Simulation summary

- CH₃CCN(CH₃)CH₃ adsorbate on the Al/Ni-terminated NiAl(110) facet: detailed balance with unit sticking on optB88-vdW//rev-vdW-DF2 (remark: the same calculation in rev-vdW-DF2 missed its lab check on binding energies) lg(k_des/s⁻¹) at T = 200 °C -3.4, lg(k_des/s⁻¹) at T = 300 °C 0.6, lg(k_des/s⁻¹) at T = 400 °C 3.5
- CF₂CO on Ir(211): detailed balance with unit sticking on r2SCAN+rVV10//rev-vdW-DF2 (remark: the same calculation in rev-vdW-DF2 missed its lab check on binding energies) lg(k_des/s⁻¹) at T = 200 °C -22.9, lg(k_des/s⁻¹) at T = 300 °C -15.6, lg(k_des/s⁻¹) at T = 400 °C -10.4
- AlH2Cp adsorbed on Al/Rh-terminated RhAl(110): detailed balance with unit sticking on RPBE//rev-vdW-DF2 (remark: the same calculation in rev-vdW-DF2 missed its lab check on binding energies; some starts fell apart, so it may be short-lived) lg(k_des/s⁻¹) at T = 200 °C 0.4, lg(k_des/s⁻¹) at T = 300 °C 3.6, lg(k_des/s⁻¹) at T = 400 °C 5.9
- O₃ on Ni(111): detailed balance with unit sticking on rev-vdW-DF2 (remark: this method missed its lab check on binding energies; a stray imaginary mode, so a lower structure may lie near; some starts fell apart, so it may be short-lived) lg(k_des/s⁻¹) at T = 200 °C -14.7, lg(k_des/s⁻¹) at T = 300 °C -9.3, lg(k_des/s⁻¹) at T = 400 °C -5.6
- Ru(dmbd)(CO)3 adsorbed on Ru(10-11), dmbd: 2,3-dimethylbutadiene: detailed balance with unit sticking on optB88-vdW//rev-vdW-DF2 (remark: the same calculation in rev-vdW-DF2 missed its lab check on binding energies; some starts fell apart, so it may be short-lived) lg(k_des/s⁻¹) at T = 200 °C -24.6, lg(k_des/s⁻¹) at T = 300 °C -16.7, lg(k_des/s⁻¹) at T = 400 °C -11.2
- SiF₂(ads) on TaSi₂(10-12) with Si termination: detailed balance with unit sticking on optB88-vdW//rev-vdW-DF2 (remark: the same calculation in rev-vdW-DF2 missed its lab check on binding energies) lg(k_des/s⁻¹) at T = 200 °C -0.7, lg(k_des/s⁻¹) at T = 300 °C 2.2, lg(k_des/s⁻¹) at T = 400 °C 4.3
- NO* on Si-terminated t-MoSi₂(112): detailed balance with unit sticking on r2SCAN+rVV10//rev-vdW-DF2 (remark: the same calculation in rev-vdW-DF2 missed its lab check on binding energies; the surface itself rearranges) lg(k_des/s⁻¹) at T = 200 °C -9.3, lg(k_des/s⁻¹) at T = 300 °C -4.7, lg(k_des/s⁻¹) at T = 400 °C -1.5
- CH₃ on Pt(111): detailed balance with unit sticking on RPBE//rev-vdW-DF2 (remark: the same calculation in rev-vdW-DF2 missed its lab check on binding energies) lg(k_des/s⁻¹) at T = 200 °C -1.6, lg(k_des/s⁻¹) at T = 300 °C 1.4, lg(k_des/s⁻¹) at T = 400 °C 3.5
- RhF₆ on Si-terminated RhSi(011) (MnP prototype, axes b < a < c): detailed balance with unit sticking on rev-vdW-DF2 (remark: this method missed its lab check on binding energies) lg(k_des/s⁻¹) at T = 200 °C -50.5, lg(k_des/s⁻¹) at T = 300 °C -39.0, lg(k_des/s⁻¹) at T = 400 °C -31.0
- Si-terminated TiSi(210) (lattice constants b < c < a) with adsorbed CH₃NH₂: detailed balance with unit sticking on rev-vdW-DF2 (remark: this method missed its lab check on binding energies) lg(k_des/s⁻¹) at T = 200 °C 2.7, lg(k_des/s⁻¹) at T = 300 °C 5.1, lg(k_des/s⁻¹) at T = 400 °C 6.7
- SiF₂(CH₃)₂ on Mo(110): detailed balance with unit sticking on rev-vdW-DF2 (remark: this method missed its lab check on binding energies) lg(k_des/s⁻¹) at T = 200 °C 11.6, lg(k_des/s⁻¹) at T = 300 °C 12.2, lg(k_des/s⁻¹) at T = 400 °C 12.7
- AlH2Br adsorbed on Al-terminated Al3Ti(110): detailed balance with unit sticking on r2SCAN+rVV10//rev-vdW-DF2 (remark: the same calculation in rev-vdW-DF2 missed its lab check on binding energies) lg(k_des/s⁻¹) at T = 200 °C -5.4, lg(k_des/s⁻¹) at T = 300 °C -1.5, lg(k_des/s⁻¹) at T = 400 °C 1.2
- CH₃NH₂ on W(110): detailed balance with unit sticking on optB88-vdW//rev-vdW-DF2 (remark: the same calculation in rev-vdW-DF2 missed its lab check on binding energies) lg(k_des/s⁻¹) at T = 200 °C 2.6, lg(k_des/s⁻¹) at T = 300 °C 5.0, lg(k_des/s⁻¹) at T = 400 °C 6.6
- CpH adsorbed on Al-terminated θ-CuAl2(001): detailed balance with unit sticking on RPBE//rev-vdW-DF2 (remark: the same calculation in rev-vdW-DF2 missed its lab check on binding energies) lg(k_des/s⁻¹) at T = 200 °C 12.0, lg(k_des/s⁻¹) at T = 300 °C 13.0, lg(k_des/s⁻¹) at T = 400 °C 13.6
- CoCp(CO)2 adsorbed on Co/Si-terminated CoSi(100): detailed balance with unit sticking on RPBE//rev-vdW-DF2 (remark: the same calculation in rev-vdW-DF2 missed its lab check on binding energies) lg(k_des/s⁻¹) at T = 200 °C 10.5, lg(k_des/s⁻¹) at T = 300 °C 11.8, lg(k_des/s⁻¹) at T = 400 °C 12.7
- CH₂CHCCH adsorbate on the Co/Si-terminated CoSi₂(110) facet: detailed balance with unit sticking on RPBE//rev-vdW-DF2 (remark: the same calculation in rev-vdW-DF2 missed its lab check on binding energies) lg(k_des/s⁻¹) at T = 200 °C 1.5, lg(k_des/s⁻¹) at T = 300 °C 4.6, lg(k_des/s⁻¹) at T = 400 °C 6.7